Computed values

Ca₂Ti₂S₅O (Fmm2) was studied in HSE06 (remark: doubtful: the cell and its end members may not have kept one structure), where its formation energy referenced to the I4/mcm phases of CaTiO₃ and CaTiS₃ equals 53.71 meV/atom.
Ca₂Ti₂S₃O₃ (Fmm2) was studied in HSE06 (remark: doubtful: the cell and its end members may not have kept one structure), where its formation energy referenced to the I4/mcm phases of CaTiO₃ and CaTiS₃ equals 24.78 meV/atom.